| Formula | Space group | Method | Smallest same-spin direct gap from G0W0 on top of r²SCAN [eV] | Energy separation between spin-up and spin-down conduction band edges from one-shot GW on r2SCAN [eV] | r2SCAN+G0W0 band gap [eV] | Spin splitting ΔE_VBM (G₀W₀/r²SCAN) [eV] |
|---|---|---|---|---|---|---|
| Sr2MnHfO6 | I4/m, #87 | G0W0@r2SCAN | 3.76 | 0.00 | 3.72 | 0.00 |
| Ba2MnTeO6 | Fm-3m, #225 | G0W0@r2SCAN | 2.33 | 0.00 | 2.33 | 0.00 |